formula & symmetry & case & theory & remark & result \\
\hline
magnesium cadmium oxide MgCdO$_{2}$ & #115 & - & PBEsol & - & hole mass (harmonic mean over directions) 0.598 m_e; shear modulus (Hill average) 28.63 GPa; Young's modulus (Hill average) 79.17 GPa; elastic constant C11 166.5 GPa; elastic constant C12 64.36 GPa; elastic constant C13 103.9 GPa \\
tin chloride SnCl$_{4}$ & #13 & - & PBE+D3(BJ) & doubtful & hole mass (harmonic mean over directions) 2.022 m_e \\
indium aluminum gallium oxide In$_{2}$AlGaO$_{6}$ & #187 & superlattice, 1/1 stacking & PBEsol & doubtful & hole mass (harmonic mean over directions) 1.803 m_e \\
ZnCdSeTe & Pmm2 & 1 + 1 superlattice & PBE+D3(BJ) & - & hole mass (harmonic mean over directions) 0.144 m_e \\
indium aluminum nitride InAl$_{2}$N$_{3}$ & #44 & - & PBEsol & doubtful & hole mass (harmonic mean over directions) 1.272 m_e \\
Ca$_{2}$Sr$_{2}$As$_{2}$O & #35 & superlattice, 2/2 stacking & r²SCAN & - & hole mass (harmonic mean over directions) 0.410 m_e \\
scandium tantalum niobium oxide Sc$_{2}$TaNbO$_{8}$ & #3 & superlattice, 1/1 stacking & r²SCAN & doubtful & hole mass (harmonic mean over directions) 2.593 m_e \\
barium strontium titanium oxide BaSrTi$_{2}$O$_{6}$ & #99 & superlattice, 1/1 stacking & PBEsol & - & hole mass (harmonic mean over directions) 1.262 m_e \\